We ran r²SCAN on O12P3TaZr (R3c, #161) and found that its largest longitudinal e is 0.06 C/m², its largest longitudinal d is 1.4 pC/N, its largest shear d is 1.9 pC/N, its size of hydrostatic d is 0.0 pC/N, its largest longitudinal g is 17.7 mV m/N and its largest thickness coupling k2 is 0.0 %.

We ran r²SCAN on Rb6Si10O23 (Amm2) and found that its largest longitudinal e is 0.09 C/m², its largest longitudinal d is 1.4 pC/N, its largest shear d is 3.1 pC/N, its size of hydrostatic d is 0.8 pC/N, its largest longitudinal g is 22.5 mV m/N and its largest thickness coupling k2 is 0.2 %.

When LaN4NbSr2 (Pmn21, #31) is calculated with r²SCAN, the largest longitudinal e is 1.75 C/m², the largest longitudinal d is 63.1 pC/N, the largest shear d is 72.3 pC/N, the size of hydrostatic d is 17.5 pC/N, the largest longitudinal g is 218 mV m/N and the largest thickness coupling k2 is 19.7 %.

When AgCuGa2Se2Te2 (C2, #5) is calculated with r²SCAN+rVV10 and r²SCAN, the largest longitudinal e is 0.02 C/m², the largest longitudinal d is 0.4 pC/N, the largest shear d is 2.1 pC/N, the size of hydrostatic d is 0.2 pC/N, the largest longitudinal g is 3.8 mV m/N and the largest thickness coupling k2 is 0.0 %.

When SNAS (Al3NbO14Si2Sr3) is calculated with r²SCAN, the largest longitudinal e is 0.44 C/m², the largest longitudinal d is 4.4 pC/N, the largest shear d is 8.8 pC/N, the size of hydrostatic d is 0.0 pC/N, the largest longitudinal g is 45.6 mV m/N and the largest thickness coupling k2 is 1.2 %.

We ran r²SCAN+rVV10 and r²SCAN on AlCa3Na3Sb4 (P63mc, #186) and found that its largest longitudinal e is 0.59 C/m², its largest longitudinal d is 14.7 pC/N, its largest shear d is 16.4 pC/N, its size of hydrostatic d is 2.2 pC/N, its largest longitudinal g is 95.1 mV m/N and its largest thickness coupling k2 is 4.1 %.

When LiO4Rb2V (Cmc21, #36) is calculated with r²SCAN, the largest longitudinal e is 0.12 C/m², the size of hydrostatic d is 0.7 pC/N, the largest thickness coupling k2 is 0.3 %, the largest shear thickness coupling k2 is 0.2 %, the largest clamped film e31f is 0.06 C/m² and the largest harvesting figure is 0.05 GPa.

When benitoite-type Ge3O9TaTl is calculated with r²SCAN, the largest longitudinal e is 0.14 C/m², the largest longitudinal d is 1.5 pC/N, the largest shear d is 3.0 pC/N, the size of hydrostatic d is 0.0 pC/N, the largest longitudinal g is 12.1 mV m/N and the largest thickness coupling k2 is 0.1 %.

When Cd2TeS (P3m1) is calculated with r²SCAN+rVV10 and r²SCAN, the largest longitudinal e is 0.38 C/m², the largest longitudinal d is 8.8 pC/N, the largest shear d is 16.4 pC/N, the size of hydrostatic d is 0.9 pC/N, the largest longitudinal g is 95.7 mV m/N and the largest thickness coupling k2 is 1.9 %.

When Ag2Al2Bi2Cl8S3 (P-62c, #190) is calculated with r²SCAN+rVV10 and r²SCAN, the largest longitudinal e is 0.08 C/m², the largest longitudinal d is 5.7 pC/N, the size of hydrostatic d is 0.0 pC/N, the largest longitudinal g is 64.0 mV m/N, the largest thickness coupling k2 is 0.2 % and the largest clamped film e31f is 0.14 C/m².

When SrAg2SiS4 (I222) is calculated with r²SCAN, the largest longitudinal e is 0.11 C/m², the largest longitudinal d is 2.5 pC/N, the largest shear d is 7.1 pC/N, the size of hydrostatic d is 0.0 pC/N, the largest longitudinal g is 23.3 mV m/N and the largest thickness coupling k2 is 0.1 %.

When phospham (P212121, #19) is calculated with r²SCAN, the largest longitudinal e is 0.17 C/m², the largest longitudinal d is 1.0 pC/N, the largest shear d is 5.3 pC/N, the size of hydrostatic d is 0.0 pC/N, the largest longitudinal g is 17.4 mV m/N and the largest thickness coupling k2 is 0.4 %.